## gas-phase reaction AsH2(nPr) → AsH3 + propene
ωB97M-V//PBE0-D3(BJ) results
remark: not checked against measurements
ΔH(298 K) of reaction: 86.2 kJ mol⁻¹
Δ_rG (298 K, 1 bar): 40 kJ mol⁻¹
Δ_rG (500 K, 1 bar): 9 kJ mol⁻¹
Δ_rG (700 K, 1 bar): -23 kJ mol⁻¹

## hydroxylated monoclinic HfO2(-111), with 2.3 terminal OH and 2.3 bridging OH per nm², surface Hf atom (bonded to 6 O, and to O of the adsorbate; 2.0 Å below the adsorbate-free surface's top heavy atom; one of 2 alike) beside intact adsorbed Hf(OMe)4, coverage 0.76 per nm²
PBEsol ΔSCF on r2SCAN+rVV10 geometries results
remark: its lab check passed, but had no case like this; its calibration, in a metal, may not carry over; a bond of the surface opens; less sure for a transition metal in a compound
hafnium 4f7/2 ionisation energy referred to the adsorbate-free surface's vacuum level after calibration against a single measured line: 21.00 eV